Calculated properties

Within HSE, TaNbSnO6 in C2 is found to have a calculated Eg of 2.83 eV. Within GGA-PBEsol, Ag incorporated on the Y sublattice (8-fold site) in Mn5Si3-type Y5Si3 (site fraction 1/30) is found to have a substitution energy E_sub of 1.47 eV. Within HSE, a neutral O vacancy (site 3 of 4) in monazite-type CaSO4 in P21/c (24-atom cell, from the pure elements) is found to have an energy of formation of 2.88 eV. Te incorporated on the S sublattice (site 1 of 3) in ordered Cd0.625Zn0.375S0.375Se0.625 in P3m1 (site fraction 1/9) was studied in GGA-PBEsol, where its substitution energy E_sub equals 0.40 eV. Within SevenNet-0 (machine-learned potential), neutral Si on the Ge site (next to 3 Ge and 1 Si) in ordered Si0.5Ge0.5 in Imm2 (32-atom cell, Si-rich growth conditions) is found to have an energy of formation of 0.01 eV. A neutral H interstitial in Ba2FeBiO6 in I4/mmm (30-atom cell, from the pure elements) was studied in r²SCAN+rVV10 (remark: not the ground state; doubtful: it includes the strain energy of another functional's geometry), where its energy of formation equals -0.60 eV. The (0001) surface of MoPt3Pd3 in P63/m (4.5 Å film) was studied in r²SCAN, where its surface energy γ equals 1.85 J/m^2. a Hf2ZrNbN4(11-20) slab in R-3m (7.9 Å thick film) was studied in PET-OMat-S (machine-learned potential), where its surface energy γ equals 2.19 J/m^2. Within r²SCAN+D3(BJ), P incorporated on the Se sublattice (site 3 of 4) in ordered W0.25Mo0.75Se2 in P-6m2 (dopant: P, 12.5%) is found to have an a-axis length of 3.301 Å, a c lattice constant of 25.64 Å, a mean dopant–neighbour distance over the 3 closest atoms of 2.400 Å and a ΔV/V (per-atom volumes) of -1.576 %. Cl incorporated on the S sublattice in Cs2SeS2 in Cmc2_1 (site fraction 1/12) was studied in PBE0, where its calculated largest spacing between adjacent energy levels near the Fermi level equals 1.873 eV, its calculated energy separation between the highest filled and lowest empty states equals 1.873 eV, its total spin magnetic moment of the cell equals 1 Bohr magnetons and its maximum atom-resolved spin moment equals 0.285 Bohr magnetons. Within GGA-PBEsol, Ir4Zn3Si in I4/mmm is found to have a DOS within ~0.4 eV of EF of 0.316 states/eV per atom. Within HSE, a neutral missing S atom (next to 1 Ti and 2 Zr) in a sheet of Zr2TiS6 (27-atom simulation cell) is found to have a CBM depth below vacuum of 5.02 eV. a GdNiAl(10-10) slab in P-62m (5.9 Å thick film) was studied in GGA-PBEsol, where its net magnetic moment μ equals 2.41 μ_B/atom. Pb4SnSTe4 in Cm was studied in r²SCAN (remark: doubtful), where its electron effective mass equals 0.14 m_0. Within GGA-PBEsol, Pd2Cu9Au3 in I4/mmm is found to have a cell volume per atom of 14.2 Å^3/atom. Within GGA-PBEsol, a (101)-oriented film of ZrTiAg (~10 Å thick, outermost Ag replaced by Zn) is found to have an average distance from each atom to its closest neighbor of 2.765 Å, a distance between the outermost atomic planes of 8.312 Å and a nearest-neighbor distance between a substituted site and the rest of the film of 2.680 Å. Within r²SCAN, HfTeH2 in R3m is found to have a cell volume per atom of 13.8 Å^3/atom. a Nb4AgSnC2(11-20) slab in P-6m2 (6.3 Å thick film) was studied in HISS, where its DOS within ~0.2 eV of EF equals 0.455 states/eV per atom. a Sn2Si7C(11-20) slab in R3m (7.7 Å thick film) was studied in r²SCAN, where its DOS within ~0.2 eV of EF equals 0.310 states/eV per atom. A (11-20) film of HgSnBi2 (about 9 Å thick ({110} on the underlying cubic axes), with Mg for the outermost Hg) was studied in r²SCAN, where its work function Φ equals 4.25 eV. Within r²SCAN+D3(BJ)-ATM+SOC, In incorporated on the Au sublattice (5-fold site) in YAu2Al4Si in P4/nmm (site fraction 1/8) is found to have a substitution energy E_sub of 2.64 eV. Within HSE12s, A15 Nb3Au is found to have a DOS within ~0.4 eV of EF of 1.054 states/eV per atom. Within HSE, ordered GaAlTe2.5Se0.5 in P1 is found to have an average distance from Se to its 2 nearest neighbors of 2.455 Å. Within SOGGA, neutral In on the Mg site in Mg3Rh2NiIn3 in P-62m (27-atom supercell, referenced to the pure elements) (remark: doubtful: it includes the strain energy of another functional's geometry) is found to have an energy of formation of 0.09 eV.